CaLa3Se4 (space group Cmmm) was studied in optB88-vdW, where its formation energy equals -2.0 eV per atom. Within PBEsol, Sr$_4$Hf$_3$O$_{10}$ (space group I4/mmm) (+0.5% isotropic strain within the (110) plane) is found to have a mean electron effective mass of 0.49 electron masses.